Computed values

Formula	Symmetry	Case	Theory	Largest local magnetic moment (spin contribution) [μ_B]	expt.
CoSiTa	F-43m, no. 216	on the lattice of WCoSi	r2SCAN	0.000	-
BrEu2P	R-3m, no. 166	+2% uniaxial strain along [11-20]	HSE06	6.704	-
PbPr2Sc2O7	I4/mmm	at 4 GPa	r2SCAN	1.810	-
ferrotapiolite (iron(II) tantalate)	-	-	PBEsol	3.558	ordered moment 4.08 μB (for Fe)